Simulation summary

NbRu2Mg [Fm-3m] by PET-OMat-S (machine-learned potential) -> formation energy from the elements -0.23 eV per atom
HfAg4Zn [F-43m] by r²SCAN -> formation energy from the elements 0.20 eV per atom
Tl2PbSe3 [C2/m] by optB88-vdW (remark: doubtful: it includes the strain energy of another functional's geometry) -> formation energy from the elements -0.41 eV per atom
C16H4Cl4Bi4 [P-1] by r²SCAN (remark: doubtful: it includes the strain energy of another functional's geometry) -> formation energy from the elements 0.32 eV per atom
InAs4Al2N7 [R3m] by PET-OMAD-S (machine-learned potential) -> formation energy from the elements 0.15 eV per atom
BiTeS [C2/m] by PBEsol -> formation energy from the elements -0.23 eV per atom
CaCo2Ge2 [I4/mmm] by PET-OMat-S (machine-learned potential) -> formation energy from the elements -0.47 eV per atom
Lu4PdPtN4 [Cmmm] by r²SCAN -> formation energy from the elements -1.66 eV per atom
YAg2Pb2 [I4/mmm] by BLYP (remark: doubtful: it relaxed to a cell whose proportions differ from the given one's by over 8%) -> formation energy from the elements -0.04 eV per atom
Y4CuSeS2 [P2/m] by r²SCAN -> formation energy from the elements -1.70 eV per atom
MnFe3P4 [Pmm2] by HSE06 (remark: doubtful: it includes the strain energy of another functional's geometry) -> formation energy from the elements 0.56 eV per atom
AgCuAl [Imma] by LDA -> formation energy from the elements -0.16 eV per atom
TaTi5O12 [C2/m] by PBEsol -> formation energy from the elements -3.10 eV per atom
LiVPO5 [Pnma] by PBEsol -> formation energy from the elements -2.43 eV per atom
CdHgZn2S4 [I-42m] by PBEsol -> formation energy from the elements -0.61 eV per atom
Cs2KVBr6 [Fm-3m] by r²SCAN -> formation energy from the elements -1.81 eV per atom